Calculated properties

B1 hafnium mononitride by DFT (PBE) → density of states within about 0.2 eV of the Fermi energy 0.314 states/eV per atom, mean carrier speed at the Fermi energy 10.63 10⁵ m/s, G_VRH 157.9 GPa, E_VRH 397.0 GPa, C11 595.5 GPa, C12 110.5 GPa [observed: shear modulus = 202 GPa (cubic), Young's modulus = 498 GPa (rock salt, orientation average from single-crystal elastic constants), C11 = 679 GPa (rock salt), C12 = 119 GPa (rock salt)]
HfWSTe3 (P3m1, trigonal) by DFT-LDA → density of states within about 0.2 eV of the Fermi energy 0.373 states/eV per atom
LiCuNiTi (P4mm, tetragonal) by PW91 (remark: doubtful: the average over energy may be far from the value at the Fermi level itself, and can even change the other way) → density of states within about 0.2 eV of the Fermi energy 0.833 states/eV per atom
CoIrMn2Ge2 (P-6m2, hexagonal), (0001) biaxial strain, ε = +2% by DFT (r2SCAN) → density of states within about 0.2 eV of the Fermi energy 0.357 states/eV per atom, spin polarization near the Fermi level 3.79 %, largest atomic spin magnetic moment 3.784 Bohr magnetons
Cu3InO2 (R-3m, rhombohedral) by DFT (PBE) → density of states within about 0.2 eV of the Fermi energy 0.083 states/eV per atom
Sn2AuAgNi4 (R3m, rhombohedral) by DFT (r2SCAN) → density of states within about 0.2 eV of the Fermi energy 0.554 states/eV per atom
beta-tungsten diphosphide, applied [010]–[001] shear of +3.6% by DFT (PBEsol) → density of states within about 0.2 eV of the Fermi energy 0.184 states/eV per atom, E_strain 9.589 meV/atom, shear stress τ 5.864 GPa
cerium monotelluride (CeTe) (Fm-3m, cubic), (001) biaxial strain, ε = -0.75% by DFT (PBEsol) → density of states within about 0.2 eV of the Fermi energy 3.713 states/eV per atom, mean carrier speed at the Fermi energy 1.020 10⁵ m/s, spin polarization near the Fermi level 72.09 %, largest atomic spin magnetic moment 0.735 Bohr magnetons, E_strain 1.790 meV/atom, average in-plane stress (tensile positive) -1.384 GPa [observed: unstrained CeTe (NaCl structure, Fm-3m): ordered moment = 0.2 μB (for Ce)]
RuTaCN (P3m1, trigonal) by DFT (r2SCAN) → density of states within about 0.2 eV of the Fermi energy 0.605 states/eV per atom, mean carrier speed at the Fermi energy 3.138 10⁵ m/s
SnSi2 (I4/mmm, tetragonal) by DFT (PBEsol) → density of states within about 0.2 eV of the Fermi energy 0.456 states/eV per atom, mean carrier speed at the Fermi energy 12.51 10⁵ m/s, relative total energy (P-3m1 phase taken as zero) 120.8 meV/atom
NbSi3C4 (P-4m2) by DFT (PBE) → density of states within about 0.2 eV of the Fermi energy 0.351 states/eV per atom
zinc-blende indium bismuthide, (110) biaxial strain, ε = +3% by DFT-LDA (remark: doubtful) → density of states within about 0.2 eV of the Fermi energy 0.121 states/eV per atom, E_strain 11.91 meV/atom
RuTiCN (P63mc), at 4 GPa by DFT (r2SCAN) → density of states within about 0.2 eV of the Fermi energy 0.419 states/eV per atom
FeNi (Pm-3m, cubic) by LAK → density of states within about 0.2 eV of the Fermi energy 1.439 states/eV per atom, mean carrier speed at the Fermi energy 2.870 10⁵ m/s, spin polarization near the Fermi level -80.56 %, largest atomic spin magnetic moment 3.246 Bohr magnetons [observed: Fe0.5Ni0.5 (alloy, Fm-3m): ordered moment = 2.54 μB (single crystal, for Fe, 300 K, disordered, neutron scattering)]
PtAl (Pm-3m), on the lattice of CoAl by DFT (PBEsol) → density of states within about 0.2 eV of the Fermi energy 0.293 states/eV per atom, mean carrier speed at the Fermi energy 10.50 10⁵ m/s
CoTi (Pm-3m) by DFT (r2SCAN) → density of states within about 0.2 eV of the Fermi energy 0.597 states/eV per atom, spin polarization near the Fermi level 65.99 %, largest atomic spin magnetic moment 1.392 Bohr magnetons
Mo2Ni (P-3m1, trigonal), fixed NiAl2 cell by DFT (PBE) → density of states within about 0.2 eV of the Fermi energy 1.149 states/eV per atom
TaZr5C4 (P3m1, trigonal), under 1.5 GPa pressure by PW91 → density of states within about 0.2 eV of the Fermi energy 0.527 states/eV per atom
MoIr2B4 (Immm) by DFT-LDA → density of states within about 0.2 eV of the Fermi energy 0.259 states/eV per atom
Sn2NiCu (P-3m1, trigonal) by revTPSS → density of states within about 0.2 eV of the Fermi energy 0.397 states/eV per atom, mean carrier speed at the Fermi energy 8.598 10⁵ m/s
Fe2Co3Ag3 (P4mm), +1.2% uniaxial strain along [100] by DFT (PBE) → density of states within about 0.2 eV of the Fermi energy 0.796 states/eV per atom, largest atomic spin magnetic moment 2.937 Bohr magnetons, E_strain 0.501 meV/atom, σ_uniaxial (tensile > 0) 1.023 GPa
TaNb3As2N2 (Pmm2) by WC → density of states within about 0.2 eV of the Fermi energy 0.200 states/eV per atom
Pb2TaCGe2 (P3m1, trigonal), under 1.5 GPa pressure by DFT (PBE) → density of states within about 0.2 eV of the Fermi energy 0.455 states/eV per atom
Ba3N (P63/mcm), -1% uniaxial strain along [0001] by PW91 → density of states within about 0.2 eV of the Fermi energy 0.769 states/eV per atom
1T'-tantalum ditelluride, +1% [100] uniaxial strain by DFT-LDA → density of states within about 0.2 eV of the Fermi energy 0.356 states/eV per atom
indium(III) antimonide (InSb) (Immm, orthorhombic), -1.5% (100) biaxial strain, out-of-plane dimension fixed by DFT (PBEsol) → density of states within about 0.2 eV of the Fermi energy 0.392 states/eV per atom, mean carrier speed at the Fermi energy 12.74 10⁵ m/s, E_strain 6.459 meV/atom, average in-plane stress (tensile positive) -2.119 GPa
VNb (Cmmm, orthorhombic), (010) biaxial strain, ε = -1.2% by DFT (PBE) → density of states within about 0.2 eV of the Fermi energy 1.540 states/eV per atom, mean carrier speed at the Fermi energy 4.120 10⁵ m/s, E_strain 3.036 meV/atom, average in-plane stress (tensile positive) -2.687 GPa
Pd3Cu3Sn2 (R-3m), at 4 GPa by DFT (PBEsol) → density of states within about 0.2 eV of the Fermi energy 0.300 states/eV per atom
K4PtNi (R-3m), -1% uniaxial strain along [1-100] by DFT (PBEsol) (remark: doubtful) → density of states within about 0.2 eV of the Fermi energy 0.716 states/eV per atom, largest atomic spin magnetic moment 0.119 Bohr magnetons
PtVTi2 (Fm-3m, cubic) by LDA (VWN) → density of states within about 0.2 eV of the Fermi energy 1.114 states/eV per atom, mean carrier speed at the Fermi energy 2.315 10⁵ m/s, largest atomic spin magnetic moment 0.001 Bohr magnetons
Au4WO4 (I4/mmm) by DFT-LDA → density of states within about 0.2 eV of the Fermi energy 0.441 states/eV per atom
Heusler SnCuRh2 (Fm-3m, cubic) by DFT (r2SCAN) → density of states within about 0.2 eV of the Fermi energy 0.374 states/eV per atom, mean carrier speed at the Fermi energy 5.487 10⁵ m/s